We ran GGA-PBEsol on Ti diffusion along the Σ3 (111)[1-10] symmetric tilt grain boundary in fcc Ir (remark: the same calculation in r2SCAN missed its lab check) and found that its energy of Ti in the substitutional position above its ground-state configuration there is 0.00 eV and its energy difference between the substitutional Ti–vacancy pair on Ir sites and the most stable state of Ti there is 1.43 eV.
When Ti diffusion along the coincidence interface of Ru(0001) with Al-terminated α-Al2O3(0001) (matched at 3:1 surface cells, rotated by 30°, Al2O3 strained by -1.6% and -1.6%) is calculated with r²SCAN (remark: this method missed its lab check; an idealized interface; the cell's two interfaces act on each other across the thin layer), the energy of Ti in the substitutional position above its ground-state configuration there is 0.00 eV, the energy difference between the substitutional Ti–vacancy pair on Ru sites and the most stable state of Ti there is 1.11 eV and the excess energy of interstitial or interstitialcy Ti over the most favorable Ti state there is 2.80 eV.
We ran r²SCAN on Ti diffusing along the (11-21)[1-100] STGB of hcp Ru (remark: this method missed its lab check) and found that its energy of Ti in the substitutional position above its ground-state configuration there is 0.00 eV and its energy difference between the substitutional Ti–vacancy pair on Ru sites and the most stable state of Ti there is 1.72 eV.